DFT results

PBEsol run on (101) surface of α-cristobalite SiO2 with 4.9 Q³ silanols/nm², band of the Si-O stretch of OH bonded to Hf and Si (mixed with the motion of the slab's own bonds; one mode per cell) at the reacting site before the step Hf-O-H* + HfCl4 → Hf-O-HfCl3* + HCl (earlier: HfCl4 binds at O-H and loses Cl as HCl, then H2O replaces the grafted group's Cl with OH, releasing HCl (three times)), supercell cross-section 1.6 nm² finished: mean length of the stretching bonds = 1.679 Å